Simulation summary

Q: What does PBEsol+DMFT at 600 K give for AlCrO3 [C2/m] (double counting: following, kelvin: 600)?
A: The spectral weight on magnetic ions normalised to the total at the poorer edge of the DMFT energy gap, assigned 0 if there is no gap or a broad band sets it is 82 % and the site-averaged persistent magnetic moment μ_Cr in DMFT is 2.9 Bohr magnetons.

Q: What does r²SCAN give for Sr8Fe2As2O7 [R-3m]?
A: The ΔH_f is -2.3 eV/atom.

Task: estimate the r²SCAN result for KMn2N2 [I4/mmm].
Answer: atomic volume 15 Å^3/atom

Q: What does GW (G0W0 from r2SCAN) give for CdS2O7 [P2_12_12_1] (start: r²SCAN)?
A: The calculated band-gap energy is 7.9 eV.

Q: What does PBEsol give for Mg2MnH7 [Imm2]?
A: The ΔH_f is -0.2 eV/atom.

Q: What does PBE give for Na2BaTiSe4 [Fddd] (spin-paired calculation)?
A: The atomic volume is 29 Å^3/atom.

Q: What does HSE06 give for CaHfN2 [R-3m]?
A: The calculated minimum direct band gap is 2.34 eV, the mass per unit volume is 7.88 g/cm³ and the E_compound − E_competing phases is -185 meV/atom.

Task: estimate the r2SCAN+rVV10 fit to orders, Monte Carlo result for W3Mo2Se6Cl6 [P31m] (transition: Néel).
Answer: Néel temperature T_N from a fit to the energies of magnetic orderings 477 K

Task: estimate the r²SCAN result for MgAuGa [P-62m] (no spin).
Answer: mass per unit volume 9.11 g/cm³, cohesive energy of the solid 3.10 eV/atom and density of states at the Fermi level 0.27 per eV per atom

Q: What does PBE give for tsumoite (BiTe)?
A: The mass per unit volume is 7.70 g/cm³, the E_compound − E_competing phases is 4 meV/atom, the cohesive energy of the solid is 2.67 eV/atom and the density of states at the Fermi level is 0.04 per eV per atom.
In experiments on BiTe (P-3m1), the density is 8.23 g/cm³ (tsumoite, calculated from X-ray cell).

Task: estimate the r²SCAN result for KNaAu2S4 [P4/m].
Answer: net spin moment 0.0 μB/atom

Q: What does rev-vdW-DF2 give for Ge2N2ICl [Pc]?
A: The atomic volume is 22 Å^3/atom.